When Co(0001) on LaAlO3(10−10) (rhombohedral perovskite structure) is calculated with r2SCAN+rVV10 with HSE06 band edges, the electron barrier is 2.01 eV.

When C2/m BaBiO3(001) on P63/mmc Sc2O2S(0001) is calculated with r2SCAN+rVV10, the work of separation is 0.676 J/m², the shortest distance across is 1.96 Å and the interface dipole is -1.96 eV.

When the MnO(100)/InAs(100) heterojunction is calculated with r2SCAN+rVV10 with HSE06 band edges, the valence offset (film less substrate) is -0.973 eV and the conduction offset (film less substrate) is 1.75 eV.

We ran r2SCAN+rVV10 with HSE06 band edges on VFeSb(110) covered by RuAl(110) (remark: this method failed a lab check: a barrier's change between two metals on one substrate) and found that its electron barrier is 0.817 eV and its hole barrier is 0.628 eV.

We ran r2SCAN+rVV10 on Ga4SbAs3 (P-43m) and found that its shear modulus is 43 GPa and its Young's modulus is 107 GPa.

When Fm-3m PbSe(110) on F-43m GaSb(110) is calculated with r2SCAN+rVV10, the work of separation is 0.917 J/m², the shortest distance across is 2.50 Å and the interface dipole is -0.484 eV.

We ran r2SCAN+rVV10 on Nd2O2Te(103) on top of CdZnTe2(112) [zincblende (110)] and found that its work of separation is 0.681 J/m², its shortest distance across is 2.00 Å and its interface dipole is -1.22 eV.

We ran HSE06 with r2SCAN's spin-orbit shift on GeH on GaTe and found that its theoretical lower sheet's gap is 2.11 eV and its theoretical upper sheet's gap is 1.95 eV.

When ScNiSb(110) on top of InS(010) is calculated with r2SCAN+rVV10, the work of separation is 1.48 J/m², the shortest distance across is 2.27 Å and the interface dipole is -1.34 eV.

When Fm-3m Li2O(111) on R-3m Ca2Pt3O8(0001) is calculated with r2SCAN+rVV10, the work of separation is 1.12 J/m² and the shortest distance across is 2.00 Å.

We ran r2SCAN+rVV10 on Ni3Sn4(100) on top of RbLuO2(10-11) and found that its shortest distance across is 1.88 Å and its interface dipole is 4.24 eV.

We ran DFT (r2SCAN) on a (102)-oriented FeWB surface (Pnma) and found that its surface energy is 3.23 J/m2.

When the ZrS2(0001)/SnO(001) heterojunction is calculated with r2SCAN+rVV10 with HSE06 band edges, the valence offset (film less substrate) is -1.35 eV and the conduction offset (film less substrate) is 0.0814 eV.

We ran r2SCAN+rVV10 on CuGaS2(101) on top of Cu3TaSe4(110) and found that its work of separation is 0.706 J/m², its shortest distance across is 2.14 Å and its interface dipole is 0.974 eV.

We ran r2SCAN+rVV10 on Be2C(111) on top of SiC(111)B (F-43m) and found that its work of separation is 2.70 J/m², its shortest distance across is 1.75 Å and its interface dipole is 0.133 eV.

We ran r2SCAN+rVV10 with HSE06 band edges on BaO(100) covered by Pt(100), coincidence cell 2 (remark: this method failed a lab check: a barrier's change between two metals on one substrate) and found that its electron barrier is 1.31 eV and its hole barrier is 1.92 eV.

We ran r2SCAN+rVV10 on BaMg2As2(0001) on top of As2Te3(201) and found that its work of separation is 0.376 J/m², its shortest distance across is 2.67 Å and its interface dipole is -0.391 eV.

We ran r2SCAN+rVV10 on P-3m1 CaZn2P2(10-11) on R-3m KBiS2(10-11) and found that its work of separation is 0.587 J/m², its shortest distance across is 2.81 Å and its interface dipole is 0.470 eV.

We ran HSE06 + SOC on the junction between InxGa1−xN (x = 0.0625) and AlxGa1−xN (x = 0.125), coherently strained to (0001)-oriented GaN (remark: this method failed a lab check: barrier for holes) and found that its hole barrier from the first layer into the second is 0.184 eV.

When C40 TaSi2 is calculated with DFT (r2SCAN), the energy of formation is -0.46 eV/atom. Measurements on TaSi2 (P6422) find a formation enthalpy of -119.2 kJ/mol (hexagonal).

When Zn3Ba2As2O2 (I4/mmm) is calculated with hybrid DFT (HSE06), the theoretical least direct gap is 1.16 eV and the theoretical band gap with spin-orbit coupling is 0.95 eV.

We ran r2SCAN+rVV10 on a BiTeBr/WSe2 heterobilayer (remark: unreliable, as it has next to no gap) and found that its binding energy is 12.7 meV/Å², its spacing is 3.49 Å and its interface dipole is 0.0580 eV.

We ran r2SCAN+rVV10 on Ni3P(101) on top of ScAlO3(110) (remark: this method failed a lab check: work of separation) and found that its work of separation is 1.16 J/m².

We ran r2SCAN+rVV10 with HSE06 band edges on BaMoO4(001) covered by PaAs(100) (remark: this method failed a lab check: a barrier's change between two metals on one substrate) and found that its electron barrier is 0.726 eV and its hole barrier is 4.80 eV.

When monolayer Bi2Te3 on NbS2 is calculated with r2SCAN+rVV10, the unrelaxed work of separation is 0.294 J/m², the spacing is 3.29 Å, the work function of the contact is 6.30 eV and the change of vacuum level on adding the sheet is -0.814 eV.

We ran r2SCAN+rVV10 on I-4 Ni3P(110) on Cmcm ZrSi(111) and found that its work of separation is 2.77 J/m², its shortest distance across is 2.17 Å and its contact potential is 0.693 eV.

We ran r2SCAN+rVV10 on Ni(100) on top of NiSi(001), coincidence cell 2 and found that its work of separation is 4.36 J/m², its shortest distance across is 2.17 Å and its contact potential is 0.570 eV.

We ran HSE06 with r2SCAN's spin-orbit shift on a GeSe/SnS2 heterobilayer (remark: unreliable, as it has next to no gap) and found that its theoretical lower sheet's gap is 2.46 eV and its theoretical upper sheet's gap is 1.82 eV.

When Rh(001) on MgGa2O4(001) (spinel structure) is calculated with r2SCAN+rVV10 (remark: this method failed a lab check: a work of adhesion's change between two substrates), the work of separation is 1.35 J/m², the work of adhesion (at most twice the metal's surface energy) is 1.35 J/m² and the contact angle is 124 degrees.

We ran r2SCAN+rVV10 with HSE06 band edges on I-42d AgAlTe2(101) on P63/mmc MoTe2(0001) and found that its valence offset (film less substrate) is -0.111 eV and its conduction offset (film less substrate) is 0.642 eV.

We ran r2SCAN+rVV10 with HSE06 band edges on ZnSe(110) covered by Hf2Si(101) (remark: this method failed a lab check: a barrier's change between two metals on one substrate) and found that its electron barrier is 1.04 eV and its hole barrier is 1.30 eV.

We ran r2SCAN+rVV10 on MnO2(100) on top of BaSnO3(100) and found that its work of separation is 1.45 J/m², its shortest distance across is 1.92 Å and its interface dipole is 1.78 eV.